Task: estimate the r2SCAN result for ScTiSi2 (Pmn21).
Answer: volume 16.3 Å³/atom

Task: estimate the r2SCAN+D3 result for NaSb4F13 (P1).
Answer: density 4.45 g/cm³ and energy above competing phases 40 meV/atom

Task: estimate the PBE result for PaO2 (Fm-3m).
Answer: magnetic moment 0.00 μB/atom

Q: What does r2SCAN give for NaSeO3 (P21/m)?
A: The volume is 16.1 Å³/atom.

Q: What does r2SCAN+rVV10 give for RbTlBr3 (P4/mmm)?
A: The volume is 34.1 Å³/atom.

Q: What does HSE06 give for LiTlWO4 (F-43m)?
A: The calculated band gap is 5.26 eV.

Task: estimate the r2SCAN+rVV10 result for NdIn4Te5 (R-3m) (remark: 4f moments left out).
Answer: magnetic moment 0.00 μB/atom

Q: What does HSE06 give for V3O7 (Cm)?
A: The calculated least direct gap is 1.53 eV.

Q: What does HSE06 give for LiSrAs (P-6m2)?
A: The calculated band gap is 1.21 eV.

Task: estimate the HSE06 result for Cs2CuAuO2 (Fmmm).
Answer: calculated least direct gap 2.47 eV

Task: estimate the r2SCAN result for CdVF6 (R-3).
Answer: density 4.20 g/cm³, energy above competing phases -19 meV/atom and cohesive energy 4.27 eV/atom

Q: What does r2SCAN+rVV10 give for Eu2FeP2 (P-3m1)?
A: The density is 6.47 g/cm³, the cohesive energy is 4.38 eV/atom and the states at Fermi level is 1.139 per eV per atom.

Q: What does PBE give for La3VAs5 (P63/mcm)?
A: The magnetic moment is 0.12 μB/atom.

Q: What does r2SCAN+U give for InCr(BO3)2 (R-3)?
A: The volume is 9.6 Å³/atom.

Q: What does r2SCAN give for CdFeO3 (Pnma)?
A: The density is 6.88 g/cm³, the energy above competing phases is 6 meV/atom, the cohesive energy is 4.20 eV/atom and the states at Fermi level is 0.08 per eV per atom.

Task: estimate the the RPA on formation and cohesion (on PBEsol's orbitals) result for NbSiSb (P4/nmm).
Answer: formation energy by the RPA -0.50 eV per atom

Task: estimate the r2SCAN result for W4FeNiB4 (P4/mnc).
Answer: formation energy -0.37 eV/atom

Task: estimate the r2SCAN result for Cs2MgSn4 (F-43m).
Answer: formation energy -0.25 eV/atom

Task: estimate the HSE06 result for CsZnIrF6 (Imma).
Answer: calculated band gap 3.75 eV

Task: estimate the r2SCAN+rVV10 result for Bi4S3 (R3m).
Answer: formation energy -0.13 eV/atom

In the lab, TlAgTe (Pnma) shows a formation enthalpy of -62.8 kJ/mol (298 K, EMF).
Q: What does r2SCAN+rVV10 give for TlAgTe (P63/mmc)?
A: The formation energy is -0.22 eV/atom.

Task: estimate the r2SCAN+rVV10 result for As4TeSe5 (P1).
Answer: volume 27.8 Å³/atom

Task: estimate the r2SCAN+U result for Rb4Co3O8 (P-4).
Answer: density 4.00 g/cm³ and energy above competing phases 158 meV/atom

Task: estimate the r2SCAN result for Ni3InGaSe2 (R-3m) (remark: the magnetic order is undecided).
Answer: magnetic moment 0.05 μB/atom

Q: What does r2SCAN give for Fe2NiPd (I4/mmm)?
A: The magnetic moment is 1.75 μB/atom.

Q: What does r2SCAN give for NbNiB2 (Pnma)?
A: The mismatch between the filled Ni d states and palladium's is 0.32 eV.

Q: What does r2SCAN+rVV10 give for TlLaCu2O4 (P4/mmm)?
A: The magnetic moment is 0.00 μB/atom.

Q: What does r2SCAN give for Ba5Ga5Bi (P-6m2)?
A: The volume is 31.4 Å³/atom.

Q: What does r2SCAN+rVV10 give for Bi2TeBr (R-3m)?
A: The formation energy is -0.39 eV/atom.

Task: estimate the PBE result for C14 Laves phase HfMn2.
Answer: largest atomic moment 1.13 μB, magnetisation 0.32 T, size of the spin polarisation at Fermi level 39 % and lead of parallel spins over the best other order 2 meV per magnetic atom

Q: What does r2SCAN+rVV10 give for KScS2 (P63/mmc)?
A: The formation energy is -2.05 eV/atom.

As measured, NdN (Fm-3m) has a formation enthalpy of -73 kcal/mol (NaCl type).
Task: estimate the r2SCAN result for NaCl-type NdN.
Answer: formation energy -1.60 eV/atom